{"compound": "N(CH3)2 adsorbate on gamma-TiAl(110) (Al termination) precovered with C at 8.8 nm⁻²", "system": "1.37 nm² cell", "method": "r²SCAN+rVV10//rev-vdW-DF2", "remark": "the same calculation in rev-vdW-DF2 missed its lab check on clean surfaces; the surface itself rearranges; the layer rearranges into a lower form than its reference; an adsorbed state may be short-lived; may include a further rebuilding of the surface; the layer is metastable; the slab's lower magnetic state isn't used", "formation energy relative to CH4(g), NH3(g) and H2(g) [eV]": 0.00, "change in adsorption energy relative to the clean surface (positive = weaker binding) [eV]": -1.16}
{"compound": "beta-gallium oxide", "space_group": "C2/m, no. 12", "system": "missing Ga atom neighboring substitutional F on the O site (v_Ga–F_O), on the Ga site with 4 O neighbours at a mean 1.84 Å and the O site with 3 Ga neighbours at a mean 1.91 Å, net spin 3 μB at charge +1 and 2 μB at charge 0, in a metastable form at charge 0", "method": "HSE06 + one-dimensional multiphonon theory", "remark": "the spin is unsure; from an extrapolated curve; other routes probably dominate; such values missed their lab check badly, and real capture can be far faster", "electron capture cross-section σn at 300 K via direct multiphonon emission, defect charge q = +1 before capture [cm²]": 3.3e-21, "electron capture cross-section σn at 150 K via direct multiphonon emission, defect charge q = +1 before capture [cm²]": 3.9e-22, "electron capture cross-section σn at 450 K via direct multiphonon emission, defect charge q = +1 before capture [cm²]": 3.5e-20, "electron capture coefficient Cn at 300 K by direct multiphonon capture, initial charge state +1 [cm³/s]": 7.4e-14, "activation energy of the electron capture cross-section near 300 K, charge state +1 [eV]": 0.13}
{"compound": "hydroxylated m-ZrO2(-111) slab with 4.5 bridge-bonded OH per nm² of surface", "system": "Br atom (bonded to H, and to Zr of the surface) of intact adsorbed HBr, coverage 0.75 per nm²", "method": "r²SCAN ΔSCF on r²SCAN+rVV10 geometries", "remark": "its lab check passed, but had no case like this; at best metastable, as a reacted form is lower", "BE(Br 3d5/2) relative to E_vac of the surface prior to adsorption (single-line experimental calibration) [eV]": 76.39}
{"compound": "zinc blende gallium arsenide", "system": "substitutional W on the Ga site (W_Ga), net spin 2 μB at charge +1 and 1 μB at charge 0", "method": "HSE06 + one-dimensional multiphonon theory", "remark": "the spin is unsure; from an extrapolated curve; other routes probably dominate; such values missed their lab check badly, and real capture can be far faster", "electron capture cross-section σn at 300 K via direct multiphonon emission, defect charge q = +1 before capture [cm²]": 2.4e-23, "electron capture cross-section σn at 150 K via direct multiphonon emission, defect charge q = +1 before capture [cm²]": 1.2e-24, "electron capture cross-section σn at 450 K via direct multiphonon emission, defect charge q = +1 before capture [cm²]": 2.1e-22, "electron capture coefficient Cn at 300 K by direct multiphonon capture, initial charge state +1 [cm³/s]": 1.2e-15, "activation energy of the electron capture cross-section near 300 K, charge state +1 [eV]": 0.13}